Simulation summary

## Si-I, substitutional As neighboring substitutional Pt, total magnetization (μB): 0 for q = +1, 1 for q = 0
DD-r2SCAN results
configuration coordinate displacement ΔQ for the +1/0 transition: 1.58 amu^½ Å
maximum displacement of any atom between the q = +1 and q = 0 geometries: 0.10 Å

## sapphire (Al₂O₃), interstitial Ni atom, total magnetization (μB): 1 for q = +1, 0 for q = 0
HISS results
configuration coordinate displacement ΔQ for the +1/0 transition: 6.46 amu^½ Å
maximum displacement of any atom between the q = +1 and q = 0 geometries: 0.77 Å

## HfO2 [Pca21], N on O's site, on the O site with 3 Hf neighbours at a mean 2.10 Å, net spin 1 μB at charge +4 and 0 μB at charge +3
DD-r2SCAN results
remark: it has rearranged away from the named sites; one charge is never the lowest (negative U)
configuration coordinate displacement ΔQ for the +4/+3 transition: 2.96 amu^½ Å
maximum displacement of any atom between the q = +4 and q = +3 geometries: 0.19 Å

## 4H-SiC [P63mc], Sc on Si's site next to a vacancy of Si, on the hexagonal site of Si and the quasi-cubic site of Si, net spin 2 μB at charge -1 and 3 μB at charge -2, in a metastable form at charge -1
HISS results
remark: the same atoms are lower as another defect; may be a broken-symmetry spin state; the spin is unsure; the pair isn't bound at some charges
configuration coordinate displacement ΔQ for the -1/-2 transition: 0.62 amu^½ Å
maximum displacement of any atom between the q = -1 and q = -2 geometries: 0.05 Å